{"compound": "MgHfRh₄Zn₂", "space_group": "P4/mmm, #123", "system": "neutral Rh_Mg center, 32-atom cell", "method": "DFT-r2SCAN", "mean outward shift of the defect site's first shell of neighbours [Å]": -0.018, "largest shift of a host atom [Å]": 0.019}
{"compound": "YIn₃Ir₄O₁₄", "space_group": "R3̄m, #166", "method": "DFT-HSE06", "remark": "doubtful", "energy of mixing from Y2Ir2O7 and In2Ir2O7 in the Fd-3m structure [meV/atom]": -44.16}
{"compound": "Ru₅Rh", "space_group": "Cm, #8", "method": "vdW-DF2", "density of states within about 0.2 eV of the Fermi level [states/eV per atom]": 0.893}
{"compound": "Hf₂TiTaS₂Te₅Se", "space_group": "Pm, #6", "method": "r2SCAN+D3(BJ)", "volume [Å³/atom]": 26.6}